Simulation summary

With r2SCAN+rVV10, we obtain for the etch step *Ga + *NH2 + HF(g) → *Ga-F + NH3(g) (HF turning NH2 into NH3; once the site has reacted with 1 HF) on GaN(10-10), with one OH on each top Ga and one H on each top N (0.99 nm² cell) (remark: not checked against measurements; a higher saddle may lie on the way; the saddle covers only a later part of the step; the saddle covers only part of the step) an E_a,rev (from adsorbed products) of 1.11 eV. Calculations on V_O defect in the interface region of a-SiO2 on a-InGaZnO4, interface model 2 (5.4 Å into the amorphous SiO2 from interface 1, total charge 0, reaction: Si-Si + a free H atom → Si• + H-Si, or a bridge of H) with HSE (remark: one path at one site in one model; a doubtful saddle; no saddle lies above both ends; not checked against measurements) yield an activation energy of the reverse reaction of 1.07 eV. Calculations on a Si dangling bond (backed by two Si and one Ge, a centre of the Pb family) near the interface of SiO2 on Si0.75Ge0.25(001) strained to Si (0.9 Å into the Si0.75Ge0.25 from interface 1, total charge 0, reaction: Si-H + H2O → Si-OH + H2) with RPBE (remark: one path at one site in one model; an end point may not be fully relaxed; not checked against measurements) yield an activation energy of the reverse reaction of 1.72 eV. Calculations on an N DB with two Si back bonds near the Si4O5N2/(001) Si interface (4.6 Å into the amorphous Si4O5N2 from interface 2, total charge 0, reaction: N• + H2 → N-H + H) with r2SCAN+rVV10 (remark: one path at one site in one model; not checked against measurements) yield an activation energy of the reverse reaction of 0.60 eV. With HSE, we obtain for Si dangling bond back-bonded to one Ge, one O and one Si near the interface of HfO2/SiO2 on Si0.5Ge0.5(001) pseudomorphically strained to Si (0.4 Å into the Si0.5Ge0.5 from interface 4, the lower (001) face of Si0.5Ge0.5 against SiO2, total charge +1, reaction: Si-H + H on an anion → bare Si + H2) (remark: one path at one site in one model; this method missed its lab check) an activation energy of the reverse reaction of 0.68 eV. Calculations on the etch step *NiCl + *Cl → NiCl2(g) (the Ni is an adatom, and takes Cl from the terrace) on NiAl(110) with 4.3 Cl per nm² on its terrace (periodic surface cell, 0.92 nm² in area) with r2SCAN+rVV10 (remark: not checked against measurements; the product is barely a minimum) yield a reverse activation barrier relative to the adsorbed products of 0.01 eV. Calculations on the reaction PH2* → PH* + H* (decomposition of an adsorbed fragment; the group's H moves to a surface Si atom that is two bonds from its site, and its P atom bonds to a surface Si atom that is two bonds from its site) at the two atoms of one dimer (Si-PH2 and Si-H) on otherwise clean Si(001)-2×1, strained by +3.0% in its plane (2.51 nm² cell) with HSE06-D3(BJ)//r2SCAN+rVV10 (remark: r2SCAN+rVV10 missed its lab check on barriers; a bare dimer is flat rather than buckled in some state; a spin crossing wasn't calculated; a structure isn't fully relaxed; its electronic state is in doubt; on this stretched face a flat dimer may be lower) yield a reverse reaction barrier of 1.27 eV. Calculations on a Si dangling bond bonded to two C atoms and one N atom near the interface between nitrided SiO2 and 4H-SiC(11-20) (0.6 Å into the 4H-SiC from interface 2, total charge -1, reaction: Si-H → bare Si + H in a nearby bond) with HISS (remark: one path at one site in one model; the bonds that change differ from those named; the same calculation in HSE06 missed its lab check) yield an activation energy of the reverse reaction of 0.33 eV.